DFT results

With HSE06, we obtain for Au on Si's site next to interstitial C in diamond cubic Si (space group Fd-3m) (charge 0, spin 3/2, about Cs symmetry, nucleus: Si with 4 Si at 2.34 to 2.36 Å, 3.2 Å from the atom with the most spin, mean of 2 alike) (remark: a state with opposed spins is lower; the ground state is unsure; the isotropic part lacks core polarization) an A<sub>iso</sub>(²⁹Si) of -11.8 MHz and an axial component b of the ²⁹Si hyperfine tensor (A∥ = a + 2b) of -1.45 MHz.